{"formula": "layered perovskite SRO214", "case": "[100] axis strained uniaxially by -1%", "xc": "GGA-PBE", "lattice parameter c [Å]": 12.94, "density [g/cc]": 5.826, "mean NN distance [Å]": 2.130, "distance from strontium to the closest atom in its first coordination shell [Å]": 2.456, "maximum distance from Sr to its first-shell neighbors [Å]": 2.744, "avg. transverse strain ε_T [%]": 0.323, "measured": "unstrained Sr2RuO4 (K2NiF4 type, I4/mmm): a = 3.87, c = 12.74 Å, density 5.911 g/cm³"}
{"formula": "tetragonal monostrontium ruthenate", "sg": "I4/mcm, No. 140", "case": "[100] axis strained uniaxially by +0.75%", "xc": "GGA-PBEsol", "lattice parameter c [Å]": 7.897, "density [g/cc]": 6.593, "mean NN distance [Å]": 2.086, "distance from oxygen to the closest atom in its first coordination shell [Å]": 1.974, "maximum distance from O to its first-shell neighbors [Å]": 1.977, "avg. transverse strain ε_T [%]": -0.239, "measured": "unstrained SrRuO3 (orthorhombic, Pnma): density 6.484 g/cm³"}
{"formula": "ordered Mg0.4Zn0.6O", "sg": "R3m, No. 160", "case": "-2.25% (11-20) biaxial strain", "xc": "GGA-PBEsol", "lattice parameter c [Å]": 38.53, "density [g/cc]": 4.653, "mean NN distance [Å]": 1.956, "distance from zinc to the closest atom in its first coordination shell [Å]": 1.958, "maximum distance from Zn to its first-shell neighbors [Å]": 1.968, "out-of-plane strain ε_⊥ for the (11-20) orientation [%]": 2.189}
{"formula": "sodium bismuthate(V)", "sg": "R3c, No. 161", "case": "initially R3c", "xc": "r²SCAN", "remark": "doubtful", "lattice parameter c [Å]": 14.17}
{"formula": "trigonal Se", "sg": "P3221", "xc": "r2SCAN+D3(BJ)", "lattice parameter c [Å]": 5.021, "density [g/cc]": 4.854, "mean NN distance [Å]": 2.384, "distance from selenium to the closest atom in its first coordination shell [Å]": 2.384, "maximum distance from Se to its first-shell neighbors [Å]": 2.384, "measured": "a = 4.364, c = 4.959 Å (hexagonal, 299 K, X-ray diffraction), density 4.79 g/cm³ (hexagonal (metallic))"}
{"formula": "Mg2TiSiO6", "sg": "R3, No. 146", "case": "[11-20] axis strained uniaxially by +1.2%", "xc": "GGA-PBEsol", "lattice parameter c [Å]": 13.05, "density [g/cc]": 3.921, "mean NN distance [Å]": 1.857, "distance from silicon to the closest atom in its first coordination shell [Å]": 1.752, "maximum distance from Si to its first-shell neighbors [Å]": 1.895, "avg. transverse strain ε_T [%]": -0.316}
{"formula": "Ba2Ag2PBi", "sg": "P-6m2, No. 187", "xc": "GGA-PBEsol", "remark": "doubtful", "lattice parameter c [Å]": 8.954}
{"formula": "hexagonal Pd2Ge", "case": "+4.5% (10-10) biaxial strain", "xc": "GGA-PBEsol", "lattice parameter c [Å]": 3.597, "density [g/cc]": 10.38, "mean NN distance [Å]": 2.487, "distance from germanium to the closest atom in its first coordination shell [Å]": 2.430, "maximum distance from Ge to its first-shell neighbors [Å]": 2.927, "out-of-plane strain ε_⊥ for the (10-10) orientation [%]": -5.516, "measured": "unstrained Pd2Ge (Fe2P type, P-62m): density 10.69 g/cm³ (X-ray density); unstrained Pd2Ge (Fe2P type, P-62m): a = 6.673, c = 3.386 Å"}
{"formula": "ZrSiTe", "sg": "P4/nmm", "case": "+0.5% biaxial strain in the (100) plane", "xc": "PBE+D3(BJ)", "lattice parameter c [Å]": 8.961, "density [g/cc]": 6.617, "mean NN distance [Å]": 2.777, "distance from zirconium to the closest atom in its first coordination shell [Å]": 2.800, "maximum distance from Zr to its first-shell neighbors [Å]": 2.901, "out-of-plane strain ε_⊥ for the (100) orientation [%]": -0.288, "measured": "unstrained ZrSiTe (tetragonal, P4/nmm): a = 3.69, c = 9.496 Å (single crystal), density 6.309 g/cm³ (X-ray density from lattice parameters)"}
{"formula": "Ta5W2C7", "sg": "R-3m, No. 166", "case": "[1-100] axis strained uniaxially by -2%", "xc": "r²SCAN", "lattice parameter c [Å]": 54.05, "density [g/cc]": 14.90, "mean NN distance [Å]": 2.188, "distance from carbon to the closest atom in its first coordination shell [Å]": 2.149, "maximum distance from C to its first-shell neighbors [Å]": 2.241, "avg. transverse strain ε_T [%]": 0.558}
{"formula": "Ti2TaNbCo8", "sg": "R3m, No. 160", "case": "[11-20] axis strained uniaxially by +4.5%", "xc": "GGA-PBEsol", "lattice parameter c [Å]": 22.61, "density [g/cc]": 9.543, "mean NN distance [Å]": 2.400, "distance from cobalt to the closest atom in its first coordination shell [Å]": 2.320, "maximum distance from Co to its first-shell neighbors [Å]": 2.941, "avg. transverse strain ε_T [%]": -1.123}
{"formula": "boron nitride", "sg": "P-6m2, No. 187", "xc": "rev-vdW-DF2", "remark": "doubtful", "lattice parameter c [Å]": 6.523, "measured": "a = 2.504, c = 6.661 Å (α, hexagonal)"}